Calculated properties

ordered ZnS₀.₆Se₀.₄ (Cm, no. 8), Zn-site Ga (Ga_Zn) (site 3 of 5), dopant: Ga, 6.67% by DFT (PBEsol) (remark: doubtful: the moment doesn't fit the electron count, so bands are partly filled on this k-mesh) → net spin moment of the cell 0.577 μB, largest spin moment on one atom 0.125 μB
Sb₂SSeTe (R3m, no. 160), sheet, 1-layer-thick film by r2SCAN+D4 (remark: doubtful: it includes the strain energy of another functional's geometry) → energy of formation -0.18 eV per atom
PdPtGe2 (Pmn21), (100) surface, 7.3 Å film by DFT (PBEsol) → density of states within about 0.2 eV of the Fermi level 0.415 states/eV per atom
HfZr₂CN₂(001) (Immm, no. 71), slab thickness = 4.9 Å by DFT (PBE) → calculated band gap 0.00 eV